Calculated properties

According to r2SCAN on HSE06 geometries, Se incorporated on the O sublattice (Se_{O}) in InGaZnO₄ (indium gallium zinc oxide) in No. 10 (Ga and Zn ordered in rows, charge +3, spin 1/2, on the O site with 1 Ga and 3 In at a mean 2.15 Å, about C1 symmetry, nucleus: Zn with 4 O at 1.94 to 2.15 Å, 2.92 Å from the atom with the most spin) (remark: this charge is never the stable one; the isotropic part lacks core polarization) has an isotropic hyperfine coupling constant of ⁶⁷Zn of -5.68 MHz and a ⁶⁷Zn anisotropic hyperfine constant b (A∥ = a + 2b) of 0.41 MHz.
According to HSE, the Zn vacancy (V_{Zn}) in zincite (zinc(II) oxide) (charge +1, spin 3/2, about C3v symmetry, nucleus: Zn with 4 O at 1.94 to 2.00 Å, 2.0 Å from the atom with the most spin, mean of 6 alike) (remark: the isotropic part lacks core polarization) has an isotropic hyperfine coupling constant of ⁶⁷Zn of -6.28 MHz and a ⁶⁷Zn anisotropic hyperfine constant b (A∥ = a + 2b) of -0.60 MHz.